Simulation summary

r2SCAN meta-GGA run on AgCd2GaS2Se2 [Cm], Te substituting for Se (next to 3 Cd and 1 Ga), 1 in 8 finished: substitution energy = 0.69 eV
GGA-PBEsol run on AuGa [Pnma], Pt substituting for Au, 1 in 16 finished: substitution energy = -0.95 eV
HSE06 hybrid DFT run on MgCu₂O₃ [No. 59], C_O center (4-fold site), substituted fraction x = 1/24 finished: substitution energy = 6.13 eV
GGA-PBEsol run on Sr3V2O8 [R-3m], Ir substituting for Sr (10-fold site), 1 in 6 finished: substitution energy = 10.85 eV
DFT-LDA run on Ca₂Ir₃RhP₄ [No. 21], S_P center (site 1 of 3), substituted fraction x = 1/12 (remark: doubtful: it includes the strain energy of another functional's geometry) finished: substitution energy = 0.41 eV
r2SCAN+D3(BJ)-ATM run on HfSn₂SiO₈ [No. 119], Ge_Si center, substituted fraction x = 1/4 finished: substitution energy = 3.51 eV
r2SCAN meta-GGA run on In₃GaBi₄ [No. 215], Ge_Ga center, substituted fraction x = 1/4 finished: substitution energy = 0.43 eV
r2SCAN+rVV10+SOC run on Ag₂HgSiS₄ [No. 31], In_Hg center, substituted fraction x = 1/4 (remark: doubtful: it includes the strain energy of another functional's geometry) finished: substitution energy = -0.03 eV
HSE06 hybrid DFT run on AgGaSe₂ (silver selenogallate) [No. 115], Zn_Ga center, substituted fraction x = 1/8 (remark: doubtful: it includes the strain energy of another functional's geometry) finished: substitution energy = 0.77 eV
PET-OMat-S (machine-learned potential) run on MgNiIn₅ [No. 123], Ag_Mg center, substituted fraction x = 1/4 finished: substitution energy = 0.35 eV
r2SCAN meta-GGA run on ZrTa2Si2 [P4/mbm], W substituting for Zr, 1 in 6 finished: substitution energy = 1.64 eV
r2SCAN meta-GGA run on Ba₃V₂O₈ (barium orthovanadate) [No. 166], Zr_V center, substituted fraction x = 1/4 (remark: doubtful) finished: substitution energy = 2.23 eV
r2SCAN meta-GGA run on GaBP₂ [No. 115], Se_P center, substituted fraction x = 1/16 finished: substitution energy = 1.26 eV
BEEF-vdW run on Ba₂Pd₄Sn₃Bi [No. 115], Mg_Sn center (4-fold site), substituted fraction x = 1/9 (remark: doubtful: it includes the strain energy of another functional's geometry) finished: substitution energy = 0.06 eV
r2SCAN+SOC run on MgLa₂Al [No. 123], Si_Al center, substituted fraction x = 1/8 finished: substitution energy = -0.36 eV
r2SCAN meta-GGA run on K₂HF [No. 123], Ba_K center (next to 4 F and 2 H), substituted fraction x = 1/16 finished: substitution energy = 0.97 eV
GGA-PBEsol run on Ti2MoPd [P4/mmm], W substituting for Mo, 1 in 8 finished: substitution energy = 0.29 eV
MACE-MPA-0 (machine-learned potential) run on NaGeSb [P63mc], Sn substituting for Sb, 1 in 8 finished: substitution energy = 0.33 eV
OFR2 run on Pb₂TiNbO₆ [No. 123], Bi_Pb center, substituted fraction x = 1/8 (remark: doubtful: it includes the strain energy of another functional's geometry) finished: substitution energy = 1.88 eV
HSE06 hybrid DFT run on V4SnC2Se [P-6m2], Si substituting for C, 1 in 8 finished: substitution energy = 2.01 eV
r2SCAN+SOC run on Ti₅Ge₂Bi [No. 69], Zn_Ge center, substituted fraction x = 1/8 (remark: doubtful: it includes the strain energy of another functional's geometry) finished: substitution energy = 1.62 eV
HSE06 hybrid DFT run on GaVO₄ (gallium orthovanadate) [No. 63], Ge_Ga center, substituted fraction x = 1/6 (remark: doubtful: it includes the strain energy of another functional's geometry) finished: substitution energy = 2.14 eV
r2SCAN+D3(BJ) run on Bi2Te [P-3m1], Sn substituting for Bi (site 2 of 3), 1 in 24 (remark: doubtful) finished: substitution energy = -0.33 eV
PET-OMat-S (machine-learned potential) run on U₃As₄ [No. 220], Y_U center, substituted fraction x = 1/12 finished: substitution energy = -1.10 eV